## Ba3ZnNi2O6 (C2)
HSE06 results
volume: 16.7 Å³/atom